gaseous CpH, name: cyclopentadiene | binary-encounter-Bethe (BEB) theory on Hartree-Fock orbitals with an ωB97M-V threshold | peak total electron-impact ionization cross section: 11.2 Å²
gaseous AlH2(NHtBu), name: (tert-butylamido)dihydridoaluminium | binary-encounter-Bethe (BEB) theory on Hartree-Fock orbitals with an ωB97M-V threshold (remark: not checked against measurements) | peak total electron-impact ionization cross section: 16.5 Å² | electron energy at the peak of the ionization cross section: 72 eV
gaseous BH2(OH2), name: aquadihydridoboron | binary-encounter-Bethe (BEB) theory on Hartree-Fock orbitals with an ωB97M-V threshold (remark: not checked against measurements) | peak total electron-impact ionization cross section: 5.68 Å² | electron energy at the peak of the ionization cross section: 68 eV
gaseous Ru(O)H, name: hydridooxoruthenium | binary-encounter-Bethe (BEB) theory on Hartree-Fock orbitals with an ωB97M-V threshold (remark: not checked against measurements; Hartree-Fock's electronic state may differ from DFT's) | peak total electron-impact ionization cross section: 6.61 Å² | electron energy at the peak of the ionization cross section: 82 eV
gaseous RuF(CO)3, name: tricarbonylfluororuthenium | binary-encounter-Bethe (BEB) theory on Hartree-Fock orbitals with an ωB97M-V threshold (remark: not checked against measurements; Hartree-Fock's electronic state may differ from DFT's) | peak total electron-impact ionization cross section: 13.0 Å² | electron energy at the peak of the ionization cross section: 100 eV
gaseous Cu(NH3), name: amminecopper | binary-encounter-Bethe (BEB) theory on Hartree-Fock orbitals with an ωB97M-V threshold (remark: not checked against measurements; Hartree-Fock's electronic state may differ from DFT's) | peak total electron-impact ionization cross section: 6.95 Å² | electron energy at the peak of the ionization cross section: 74 eV
gaseous V(SiH3)3, name: tris(silyl)vanadium | binary-encounter-Bethe (BEB) theory on Hartree-Fock orbitals with an ωB97M-V threshold (remark: not checked against measurements; Hartree-Fock's electronic state may differ from DFT's) | peak total electron-impact ionization cross section: 17.5 Å² | electron energy at the peak of the ionization cross section: 61 eV
gaseous Mo(PhEt)(CO), name: carbonyl(ethylbenzene)molybdenum | binary-encounter-Bethe (BEB) theory on Hartree-Fock orbitals with an ωB97M-V threshold (remark: not checked against measurements; Hartree-Fock's electronic state may differ from DFT's) | peak total electron-impact ionization cross section: 27.7 Å² | electron energy at the peak of the ionization cross section: 72 eV
gaseous BH(AsH3), name: (arsine)hydridoboron | binary-encounter-Bethe (BEB) theory on Hartree-Fock orbitals with an ωB97M-V threshold (remark: not checked against measurements; a ground state's spin is unsure; a species has a lower, rearranged form) | peak total electron-impact ionization cross section: 7.99 Å² | electron energy at the peak of the ionization cross section: 58 eV
gaseous InCl(OiPr), name: chloro(isopropoxo)indium | binary-encounter-Bethe (BEB) theory on Hartree-Fock orbitals with an ωB97M-V threshold (remark: not checked against measurements) | peak total electron-impact ionization cross section: 16.1 Å² | electron energy at the peak of the ionization cross section: 78 eV
gaseous CoCl(NH2), name: amidochlorocobalt | binary-encounter-Bethe (BEB) theory on Hartree-Fock orbitals with an ωB97M-V threshold (remark: not checked against measurements; Hartree-Fock's electronic state may differ from DFT's) | peak total electron-impact ionization cross section: 8.64 Å² | electron energy at the peak of the ionization cross section: 79 eV
gaseous TaF4(NH2), name: amidotetrafluorotantalum | binary-encounter-Bethe (BEB) theory on Hartree-Fock orbitals with an ωB97M-V threshold (remark: not checked against measurements; Hartree-Fock's electronic state may differ from DFT's) | peak total electron-impact ionization cross section: 9.14 Å² | electron energy at the peak of the ionization cross section: 113 eV
gaseous InMe(hfac), name: (hexafluoroacetylacetonato)(methyl)indium | binary-encounter-Bethe (BEB) theory on Hartree-Fock orbitals with an ωB97M-V threshold (remark: not checked against measurements) | peak total electron-impact ionization cross section: 21.3 Å² | electron energy at the peak of the ionization cross section: 103 eV
gaseous In(NHMe)3, name: tris(methylamido)indium | binary-encounter-Bethe (BEB) theory on Hartree-Fock orbitals with an ωB97M-V threshold (remark: not checked against measurements) | peak total electron-impact ionization cross section: 20.1 Å² | electron energy at the peak of the ionization cross section: 77 eV
gaseous MoI4, name: molybdenum tetraiodide | binary-encounter-Bethe (BEB) theory on Hartree-Fock orbitals with an ωB97M-V threshold (remark: not checked against measurements; its ionization threshold is unsure; Hartree-Fock's electronic state may differ from DFT's) | peak total electron-impact ionization cross section: 24.3 Å² | electron energy at the peak of the ionization cross section: 56 eV
gaseous 4-ClC6H4NH2, name: 4-chloroaniline | binary-encounter-Bethe (BEB) theory on Hartree-Fock orbitals with an ωB97M-V threshold | peak total electron-impact ionization cross section: 17.5 Å²
gaseous GaBr3(py), name: tribromo(pyridine)gallium | binary-encounter-Bethe (BEB) theory on Hartree-Fock orbitals with an ωB97M-V threshold (remark: not checked against measurements) | peak total electron-impact ionization cross section: 25.4 Å² | electron energy at the peak of the ionization cross section: 70 eV
gaseous GaCl3(NCMe), name: (acetonitrile)trichlorogallium | binary-encounter-Bethe (BEB) theory on Hartree-Fock orbitals with an ωB97M-V threshold (remark: not checked against measurements) | peak total electron-impact ionization cross section: 17.6 Å² | electron energy at the peak of the ionization cross section: 74 eV
gaseous Ge(NHMe)(NEtMe), name: (ethylmethylamido)(methylamido)germanium | binary-encounter-Bethe (BEB) theory on Hartree-Fock orbitals with an ωB97M-V threshold (remark: not checked against measurements) | peak total electron-impact ionization cross section: 19.7 Å² | electron energy at the peak of the ionization cross section: 71 eV
gaseous LuMe2, name: dimethyllutetium | binary-encounter-Bethe (BEB) theory on Hartree-Fock orbitals with an ωB97M-V threshold (remark: not checked against measurements; Hartree-Fock's electronic state may differ from DFT's) | peak total electron-impact ionization cross section: 10.9 Å² | electron energy at the peak of the ionization cross section: 66 eV
gaseous TaO2Cl, name: chlorodioxotantalum | binary-encounter-Bethe (BEB) theory on Hartree-Fock orbitals with an ωB97M-V threshold (remark: not checked against measurements; Hartree-Fock's electronic state may differ from DFT's) | peak total electron-impact ionization cross section: 9.56 Å² | electron energy at the peak of the ionization cross section: 85 eV
gaseous IrH2F2, name: difluorodihydridoiridium | binary-encounter-Bethe (BEB) theory on Hartree-Fock orbitals with an ωB97M-V threshold (remark: not checked against measurements; Hartree-Fock's electronic state may differ from DFT's) | peak total electron-impact ionization cross section: 7.52 Å² | electron energy at the peak of the ionization cross section: 100 eV
gaseous ZrCl3(Me-amd), name: trichloro(N,N'-dimethylacetamidinato)zirconium | binary-encounter-Bethe (BEB) theory on Hartree-Fock orbitals with an ωB97M-V threshold (remark: not checked against measurements; Hartree-Fock's electronic state may differ from DFT's) | peak total electron-impact ionization cross section: 25.9 Å² | electron energy at the peak of the ionization cross section: 76 eV
gaseous tfac, name: the neutral radical of the trifluoroacetylacetonato ligand | binary-encounter-Bethe (BEB) theory on Hartree-Fock orbitals with an ωB97M-V threshold | peak total electron-impact ionization cross section: 13.5 Å²
gaseous CuFCl, name: chlorofluorocopper | binary-encounter-Bethe (BEB) theory on Hartree-Fock orbitals with an ωB97M-V threshold (remark: not checked against measurements; Hartree-Fock's electronic state may differ from DFT's) | peak total electron-impact ionization cross section: 6.74 Å² | electron energy at the peak of the ionization cross section: 88 eV
gaseous Te(tBu), name: (tert-butyl)tellurium | binary-encounter-Bethe (BEB) theory on Hartree-Fock orbitals with an ωB97M-V threshold (remark: not checked against measurements) | peak total electron-impact ionization cross section: 15.9 Å² | electron energy at the peak of the ionization cross section: 65 eV
gaseous GeHFCl2, name: dichlorofluorogermane | binary-encounter-Bethe (BEB) theory on Hartree-Fock orbitals with an ωB97M-V threshold | peak total electron-impact ionization cross section: 9.62 Å²
gaseous FeCp, name: (cyclopentadienyl)iron | binary-encounter-Bethe (BEB) theory on Hartree-Fock orbitals with an ωB97M-V threshold (remark: not checked against measurements; Hartree-Fock's electronic state may differ from DFT's; a ground state's spin is unsure) | peak total electron-impact ionization cross section: 14.3 Å² | electron energy at the peak of the ionization cross section: 71 eV
gaseous InH3(OH2), name: aquatrihydridoindium | binary-encounter-Bethe (BEB) theory on Hartree-Fock orbitals with an ωB97M-V threshold (remark: not checked against measurements) | peak total electron-impact ionization cross section: 7.82 Å² | electron energy at the peak of the ionization cross section: 74 eV
gaseous HfMeCl3, name: trichloro(methyl)hafnium | binary-encounter-Bethe (BEB) theory on Hartree-Fock orbitals with an ωB97M-V threshold (remark: not checked against measurements; Hartree-Fock's electronic state may differ from DFT's) | peak total electron-impact ionization cross section: 15.4 Å² | electron energy at the peak of the ionization cross section: 72 eV
gaseous WF3Cl2, name: dichlorotrifluorotungsten | binary-encounter-Bethe (BEB) theory on Hartree-Fock orbitals with an ωB97M-V threshold (remark: not checked against measurements; Hartree-Fock's electronic state may differ from DFT's) | peak total electron-impact ionization cross section: 11.7 Å² | electron energy at the peak of the ionization cross section: 93 eV
gaseous AlBr2I, name: dibromoiodoaluminium | binary-encounter-Bethe (BEB) theory on Hartree-Fock orbitals with an ωB97M-V threshold (remark: not checked against measurements) | peak total electron-impact ionization cross section: 15.2 Å² | electron energy at the peak of the ionization cross section: 58 eV